First-principles data

Rb2Co3Ga13 [Cmcm] was studied in r²SCAN+rVV10, where its V/N equals 18.8 A^3/atom. LuGa2 [Imma] was studied in DFT-r2SCAN, where its V/N equals 18.9 A^3/atom. Within DFT-HSE06, Mg3WN4 [Pmn21] is found to have a V/N of 12.8 A^3/atom. ordered Ge0.5Si0.5O2 [I41md] was studied in DFT-HSE06, where its V/N equals 8.5 A^3/atom. Within r²SCAN+rVV10, Sc4Te4Se [C2/m] is found to have a V/N of 26.1 A^3/atom. Within DFT-r2SCAN, SrSc5As5S [P4/mmm] is found to have a V/N of 21.7 A^3/atom. Ta35WN18 [P1] was studied in DFT-r2SCAN, where its V/N equals 13.2 A^3/atom. Within DFT-HSE06, BiInSe3 [R3m] is found to have a V/N of 29.3 A^3/atom. ThO(CO3) (thorium oxycarbonate) [P-62c] was studied in r²SCAN+rVV10, where its V/N equals 11.5 A^3/atom. Within DFT-HSE06, Be9Al22Si9As40 [P2] is found to have a V/N of 21.1 A^3/atom. Hf2ZrC2N [Immm] was studied in DFT-r2SCAN, where its V/N equals 12.4 A^3/atom. Within DFT-r2SCAN, PaAlC2 [P3m1] is found to have a V/N of 15.0 A^3/atom.